DFT results

According to DD-PBE0 + transition-state theory with r2SCAN prefactors, oxygen vacancy (V_O) in amorphous indium gallium oxide with In:Ga = 1:5 (mean over samples) (remark: a learned potential made the glass; not checked against measurements) has an activation energy of the defect's diffusivity (charge +2, 100 to 400 °C) of 1.56 eV. According to r2SCAN+rVV10, the reaction B(CH3)3(g) → B(CH3)2* + CH3* (dissociative adsorption; B(CH3)2 goes to the C atom and CH3 to the Si atom) at two bonded surface atoms (bare Si and bare C) on otherwise hydrogen-covered 4H-SiC(112̄0) (1.07 nm² cell) has a length of the new B-C bond in the product of 1.62 Å and a length of the new C-Si bond in the product of 1.90 Å. According to DFT-r2SCAN, interstitial N at the coincidence interface of Si-terminated CoSi2(111) with N-terminated wurtzite AlN(000-1) (one solute atom per 1.10 nm², matched at 9:13 surface cells, rotated by 13.9°, AlN strained by 0.7% and 0.7%) (remark: not checked against measurements; an idealized interface, with no sites tried inside the AlN; the conductor would break within itself first) has a free-surface segregation energy from an interstitial site in bulk CoSi2 (negative if bound) (solute on the CoSi2 fracture surface) of -1.31 eV. According to DFT (LDA), V-doped monoclinic HfO₂ (P21/c) with 12.5% of cation sites doped and charge-compensating cation vacancies on 3.12% of cation sites (stress-free, one quasi-random Hf27V4O64 cell) (remark: not checked against measurements) has a mean optical permittivity of 5.36.